## amorphous indium gallium zinc oxide with an atomic ratio of In:Ga:Zn = 4:1:1, In atom (bonded to 5 O at 2.04 to 2.22 Å), defect-free, quenched sample 3
LAK on r²SCAN geometries results
remark: such values missed their lab check, which had only other elements; a learned potential made the glass
quadrupole coupling constant C_Q of ¹¹⁵In: -298 MHz

## Si dangling bond (backed by three O) with added OH near the interface of SiO2 on Si0.75Ge0.25(110) strained to Si, 4.3 Å into the amorphous SiO2 from interface 2
DFT-HSE06 results
remark: one site in one model; shallow levels aren't counted; a lower structure may be missing
stable charge state across the Si0.75Ge0.25 band gap: 0.00 e

## RuAl (CsCl structure) Σ3 (112)[1-10] STGB containing S substituted for Ru, 1.15 solute atoms per nm²
RPBE results
remark: not checked against measurements
segregation energy relative to the equivalent site in bulk RuAl (negative if bound), most stable site: -0.91 eV

## D022 Al3Hf(112) with 16.4 O atoms per nm², deposited at random and annealed, mean of 2 samples, 116 Å² surface cell
PBEsol + spin-orbit coupling + Boltzmann transport results
remark: the same calculation in r2SCAN missed its lab check on pure metals
diffuse scattering fraction 1 - p (0 for specular scattering): 0.870
excess resistivity × film thickness per surface, thick-film limit, mean over current directions: 23.26 μΩ cm nm
Δρ·d per surface, thick-film limit, I ∥ [11-1]: 26.91 μΩ cm nm
Δρ·d per surface, thick-film limit, I ∥ [1-10]: 19.63 μΩ cm nm

## amorphous hydrogenated silicon-rich nitride (SiN:H) with 13 atomic percent hydrogen (simulation cell Si52N56H16), reaction Si-H + HF → Si-F + H2 of one molecule with one Si-H bond, at one 1.47 Å bond picked for a low transition state, with the attacked Si bonded to 1 H and 3 N, and the leaving H to 1 Si
transition-state theory on r²SCAN+rVV10 results
remark: not checked against measurements; the glass is a bond-switching model; the highest of 2 saddles; the H passes by way of another atom; no tunnelling or back reaction
log10 of the attempt frequency in s⁻¹ at 900 °C, including the zero-point energy factor: 12.8

## monoclinic O2Zr (space group No. 14), osmium at the zirconium position, net spin 3 μB at charge +1 and 2 μB at charge 0
DFT-HSE06 results
remark: the host also self-traps holes; such barriers missed their lab check, and real ones can be far lower
classical barrier for hole capture at charge state 0 (configuration-coordinate diagram): 1.23 eV
Marcus barrier for hole capture in charge state 0: 1.09 eV

## N2H4 on O-precovered Mo(110) (10.7 O/nm²), 1.12 nm² cell
rev-vdW-DF2 results
remark: the layer has a lower arrangement that the search missed
d(N_ads–Mo_surf), shortest: 2.29 Å
N–H bond distance in the adsorbate: 1.03 Å
N-N bond length of the adsorbed species: 1.46 Å

## a-HfO2 with an OH site density of 6.7 sites/nm², WF6 adsorbed, 1.19 nm² cell, gas at 10 Pa
transition-state theory on optB88-vdW//r²SCAN+rVV10 results
remark: not checked against measurements; includes a rearrangement of the surface; one patch of a glass that a learned potential made
common logarithm of the fraction of sites occupied by the intact molecule at equilibrium at 250 °C, disregarding reactions: 0.0

## SZn (space group No. 216), 90° partial dislocation of Shockley type, Burgers vector 1/6⟨112⟩, line along ⟨110⟩, glide plane (111), lowest core structure found, dipole array with cores 18 Å apart
DFT-r2SCAN results
remark: not checked against measurements
shortest Zn–S bond in the Zn dislocation core: 2.23 Å
longest Zn–S bond length in the Zn dislocation core: 2.51 Å

## a single Cu adatom on Ru(0001) under 1.5% of biaxial tension
DFT-PBEsol results
remark: the same calculation in r2SCAN+rVV10 missed its lab check on metal adatoms
energy of adsorption from the free atom (negative for stable adsorption): -3.651 eV

## Ge3Lu3Ni2 (space group No. 63), r2SCAN structure, axes a < b < c
LAK results
G/A (ballistic) across (001): 0.203 ×10¹⁵ S/m²
G/A (ballistic) across (100): 0.315 ×10¹⁵ S/m²
G/A (ballistic) across (010): 0.255 ×10¹⁵ S/m²
G/A (ballistic) across (110): 0.304 ×10¹⁵ S/m²
G/A (ballistic) across (101): 0.305 ×10¹⁵ S/m²
G/A (ballistic) across (011): 0.233 ×10¹⁵ S/m²

## isolated neutral Ne–Os atom pair, lowest electronic state found, relative to the separate atoms
scalar-relativistic r²SCAN results
remark: not checked against measurements
pair potential V(r) at r = 0.25 Å: 7265.9 eV
pair potential V(r) at r = 0.3 Å: 4652.6 eV
pair potential V(r) at r = 0.35 Å: 3098.0 eV
pair potential V(r) at r = 0.4 Å: 2148.7 eV
pair potential V(r) at r = 0.45 Å: 1535.8 eV
pair potential V(r) at r = 0.5 Å: 1116.7 eV

## reaction 3/2 [Al(N(CH3)2)3]2(g) + Ni(CH2CHCH2)2(g) + 5/2 H2(g) → NiAl(s) + 2 Al(CH2CHCH2)(N(CH3)2)2(g) + 5 HN(CH3)2(g)
rev-vdW-DF2 results
remark: this method missed its lab check, putting depositions too far uphill
electronic energy change of the reaction, ΔE: 2.09 eV
Gibbs free energy change at 200 °C for gaseous reactants and products each at 1 bar: -0.10 eV
Gibbs free energy change at 300 °C for gaseous reactants and products each at 1 bar: -0.62 eV
Gibbs free energy change at 400 °C for gaseous reactants and products each at 1 bar: -1.14 eV

## 4H-CSi, silver at the silicon position, on the 2b site with 4 C neighbours at a mean 1.89 Å
DFT-r2SCAN results
shortest Ag–C bond length, q = 0: 2.14 Å
Ag displacement from the ideal lattice site, charge state 0: 0.01 Å
shortest Ag–C bond length, q = -1: 2.14 Å
Ag displacement from the ideal lattice site, charge state -1: 0.01 Å
shortest Ag–C bond length, q = -2: 2.14 Å
Ag displacement from the ideal lattice site, charge state -2: 0.01 Å

## post-reaction complex of the ligand exchange HfF4 + SiH2Cl2 → HfClF3 + SiH2ClF in the gas phase, singlet
ωB97X-D3(BJ) results
r(Si–F) for the bond made in the reaction: 1.64 Å
Mayer bond order of the new Si–F bond made by the reaction: 0.88

## gas-phase ion-pair formation e⁻ + AlMe2(OH) → AlMe2⁺ + OH⁻ + e⁻
PBE0-D3(BJ)//ωB97X-D3(BJ) results
remark: not checked against measurements
0 K thermochemical threshold energy: 9.99 eV

## OsAl (space group Pm-3m), C trapped at a vacancy of Os
PBEsol on rescaled r²SCAN geometries results
remark: not checked against measurements
log10 of the vacancy concentration per host atom required to trap 50% of the C at 100 °C: -2.9
log10 of the vacancy concentration per host atom required to trap 50% of the C at 400 °C: -2.0
log10 of the vacancy concentration per host atom required to trap 50% of the C at 800 °C: -1.6

## wurtzite GaN (space group No. 186), beryllium at the gallium position, charge -1, no free-carrier scattering, 1e20 defects/cm³
HSE06 (partly with r²SCAN force constants) + T-matrix and Boltzmann transport results
remark: the same calculation in r2SCAN missed its lab check on dopants that give free carriers; the defect's scattering is probably a little low
⟨τph-def⁻¹⟩ at 1 THz (IFC perturbation only): 0.0067 ns⁻¹
⟨τph-def⁻¹⟩ at 1.5 THz (IFC perturbation only): 0.045 ns⁻¹
⟨τph-def⁻¹⟩ at 2 THz (IFC perturbation only): 0.19 ns⁻¹
⟨τph-def⁻¹⟩ at 3 THz (IFC perturbation only): 1.5 ns⁻¹
⟨τph-def⁻¹⟩ at 4 THz (IFC perturbation only): 10 ns⁻¹
⟨τph-def⁻¹⟩ at 6 THz (IFC perturbation only): 32 ns⁻¹

## H2O adsorbed on the (0001) face of β-Si3N4 carrying 6.0 × 10¹⁴ cm⁻² OH and 6.0 × 10¹⁴ cm⁻² NH, coverage 0.67 per nm², intact
CCSD(T)-corrected RPA+rSE//r²SCAN+rVV10 results
remark: not checked against measurements; the surface is metastable, as it has a lower form
adsorption energy E_ads (negative = exothermic): -0.53 eV

## substitutional Ni at the Si site 4.2 Å below the Si-terminated (011) surface of MnP-type RhSi, axes b < a < c
rev-vdW-DF2 results
vertical offset of Ni above the highest atoms of the clean substrate: -4.25 Å
Ni offset from the lattice site: 0.23 Å
shortest Ni–Si distance: 2.38 Å
shortest Ni–Rh distance: 2.51 Å
Bader charge on Ni: -0.07 e
largest atomic displacement in the host lattice: 0.28 Å

## wurtzite-type GaN with neodymium substituted on 8.33% of the cation sites, stress-free, one quasi-random Ga44Nd4N48 cell
DFT-PBEsol results
remark: the same calculation in r2SCAN+rVV10 missed its lab check
in-plane optical dielectric constant (perpendicular to c): 6.27
high-frequency dielectric constant parallel to the c axis: 6.43

## Y-doped polar orthorhombic Hf0.5Zr0.5O2 (Pca2₁) with Y on 6.25% of cation sites and charge-compensating vacancies on 1.56% of O sites, (001) film at -1% biaxial strain, one quasi-random Hf15Zr15Y2O63 cell, uniform polarization reversal with the polar and spacer layers swapping roles
DFT-r2SCAN results
remark: not checked against measurements
polarization switching barrier: 51.2 meV per formula unit
ΔE between final and initial polarization states, E_final − E_initial, with dopants kept on their original sites: 20.0 meV per formula unit
c-axis spontaneous polarization, half the polarization change on switching: 49.9 μC cm⁻²

## the aqueous equilibrium [Ge(OH)5]⁻ + C6H6O2 ⇌ [Ge(C6H4O2)(OH)3]⁻ + 2 H2O, ligand, in any protonation state: catecholate
ωB97M-V/SMD//B3LYP-D4 with 12 explicit outer waters results
remark: not checked against measurements, and ωB97M-V/SMD's mean absolute error on binding constants is 1.8 log units
log10 equilibrium constant (25 °C): 6.0
standard-state reaction Gibbs free energy (25 °C): -34.0 kJ/mol

## clean W(110) vs. a-Si3N4, σ(NH2) = 4.3 nm⁻², σ(NH) = 4.3 nm⁻², initial uptake of tetrakis(dimethylamido)hafnium after the inhibitor benzotriazole (100 Pa; a layer with a one-molecule gap in each cell wherever it stays), precursor at 10 Pa
transition-state theory on optB88-vdW//r²SCAN+rVV10 (no better than guessing on published processes) results
remark: r2SCAN+rVV10 missed its lab check on sticking probabilities; first steps on ideal surfaces, not a film's selectivity; one patch of a glass that a learned potential made; the limits are for a further step that takes 1 s or no time; the slab has a lower form; this approach missed its lab check on selectivity; uptake on Si3N4 may be too low; uptake on W(110) may be too high
lower estimate of log10 of the relative uptake rate, W(110) vs. Si3N4, at T = 150 °C: 0.0
upper limit of log10 of the uptake rate on W(110) over that on Si3N4 at 150 °C: 15.5

## V grown pseudomorphically on Mg(0001)
DFT-PBEsol results
remark: the same calculation in r2SCAN+rVV10 missed its lab check on wetting; the program warned about an electronic state
Eb per atom at 1 ML vs. free atoms (positive = bound): 3.84 eV

## ordered Hf0.5Zr0.5O2 (space group No. 7), carbon at the oxygen position, polar orthorhombic phase, Hf and Zr in alternate (001) planes, charge +2, on the O site with 2 Hf at 2.12 to 2.24 Å and 2 Zr at 2.15 to 2.26 Å, atom: O with 1 C at 1.50 Å, 2 Zr at 2.14 to 2.35 Å and 1 Hf at 2.26 Å, 1.5 Å from the defect
PBEsol ΔSCF on r²SCAN geometries results
remark: such values missed their lab check
O 1s core-level shift relative to the same site in the perfect crystal: 1.96 eV
O 1s core-level binding energy shift relative to the average over O sites in the perfect crystal: 1.74 eV

## gas-phase reaction Sn(tBu)Cl3 → SnHCl3 + Me2C=CH2
CCSD(T)//PBE0-D3(BJ) results
remark: not checked against measurements
enthalpy change of the reaction at 298 K: 122.1 kJ/mol

## gas-phase dissociative ionization e⁻ + SiF4(NMe3) → SiF4 + NMe3⁺ + 2 e⁻
PBE0-D3(BJ)//ωB97X-D3(BJ) results
remark: not checked against measurements
0 K thermochemical threshold energy: 8.04 eV

## amorphous In-Ga-Zn oxide (In:Ga:Zn = 2:1:1), In atom (neighbours O at 2.05, 2.07, 2.19, 2.19 and 2.35 Å; nearest metal In at 3.21 Å; 2.08 Å from the defect) at an O vacancy (charge +2; the missing O was bonded to 1 In and 2 Ga; nearest metals In at 2.1 Å, Ga at 2.6 Å, Ga at 2.7 Å, Zn at 3.2 Å and In at 3.3 Å)
HSE06 on r²SCAN geometries results
remark: such values missed their lab check, which had only other elements; a learned potential made the glass
quadrupole coupling constant C_Q of ¹¹⁵In: -379 MHz
asymmetry parameter of the nuclear quadrupole interaction: 0.88

## the reaction Ir(acac)(CO)2* + O* → Ir(acac)(CO)* + CO2* on Ir(111) precovered with 5.0 O per nm², 1.61 nm² cell, acac: acetylacetonate
RPBE//rev-vdW-DF2 results
remark: the barrier may be too high, as the path starts above the reactants' lowest state; the barrier may be too low, as DFT didn't follow the whole path; DFT didn't follow the whole path
activation energy Ea (reference: reactants adsorbed separately): 2.33 eV

## the gas-phase reaction C2H6 → C2H5 + H
a collision-limit estimate on CCSD(T)//PBE0-D3(BJ) with Lindemann falloff results
remark: not checked against measurements
log10 of the upper-bound rate coefficient in s⁻¹ (300 °C, 100 Pa N2 buffer gas): -20.9

## V_N defect in the interface region of Si2N2O on Si(001), 1.4 Å into the amorphous Si2N2O from interface 1, total charge +2, reaction: H in the N vacancy → the vacancy + H on a nearby anion
HISS results
remark: one path at one site in one model; not checked against measurements
ETS − EIS: 1.76 eV